With r2SCAN meta-GGA, we obtain for Ti2CoCu3Al2 in Pm a ΔH_f of -0.17 eV atom⁻¹.
With HSEsol, we obtain for Y2NiF8(001) in C2/m (8.6 Å slab) a maximum spin magnetic moment on a single atom of 1.791 Bohr magnetons.
With GGA-PBEsol, we obtain for Si(100) in C2/m (H-terminated 12.0 Å slab) an ionisation energy of 4.67 eV.
Calculations on O substituting for N (site 5 of 7) in In2Ga6N7Sb in Pm (1 in 14) with GGA-PBEsol yield a unit cell dimension a of 5.306 Å, a cell parameter along the b axis of 3.183 Å, a unit cell dimension c of 13.56 Å, a mean distance between the dopant and its 4 nearest neighbours of 2.094 Å and a ΔV/V (per-atom volumes) of -0.188 %.
Calculations on Rh on the Cr site (RhCr) in AlB2-type CrB2 in P6/mmm (1 out of 8) with r2SCAN meta-GGA yield a DOS within ~0.4 eV of E_F of 0.377 states/eV per atom, a spin polarization near the Fermi level of 41.01 %, a cell spin magnetic moment of 14.5 Bohr magnetons and a maximum spin magnetic moment on a single atom of 2.170 Bohr magnetons.
With HSE06 hybrid DFT, we obtain for NaBH3 in P-1 a computed largest gap near E_F of 5.866 eV and a computed HOMO-LUMO energy gap ΔE_HL of 5.866 eV.
With r2SCAN meta-GGA, we obtain for a neutral Fr monovacancy (VFr) in Fr2NaAsBr6 in Fm-3m (relative to the pure elements, supercell of 40 atoms) a ΔE_f of 5.21 eV.
Calculations on Ni2InBi in P-6m2 with r²SCAN+SOC yield a DOS within ~0.4 eV of E_F of 0.597 states/eV per atom.
Calculations on Ti5N2 in P-1 with HSE06 hybrid DFT yield a DOS within ~0.4 eV of E_F of 0.417 states/eV per atom.
Calculations on Rh on the Co site (RhCo) (next to 6 Co, 3 Cu and 3 Ni) in Co4NiCu in R3 (1 out of 16) with GGA-PBEsol yield a substitutional energy of 0.11 eV.
Calculations on a neutral native C interstitial (C(i)) in Ta3Nb2TiC6 in P1 (relative to the pure elements, supercell of 24 atoms) with r2SCAN meta-GGA yield a ΔE_f of 5.26 eV.
With PBEsol+D3(BJ), we obtain for Na6TeSeH2 in Fm-3m a ΔH_f of -0.79 eV atom⁻¹.